Computed values

Task: estimate the r2SCAN+SOC result for the AgHg<sub>2</sub>AlS<sub>4</sub>(100) surface [I-42m] (8.6 Å film) (remark: doubtful: it includes the strain energy of another functional's geometry).
Answer: E<sub>surf</sub> 0.4 J m-2

Q: What does PET-MAD-S 1.6 (machine-learned potential) give for LaIrGe [P213]?
A: The bulk modulus K is 93 GPa.

Q: What does SCAN give for the Al<sub>2</sub>GeTe(110) surface [I-42d] (10.5 Å film)?
A: The CBM depth below vacuum is 4.4 eV.

Task: estimate the MVS result for a (0001)-oriented film of CoNi<sub>2</sub> (about 12 Å thick ({111} on the underlying cubic axes), with Cu for the outermost Ni).
Answer: calculated band gap 0.0 eV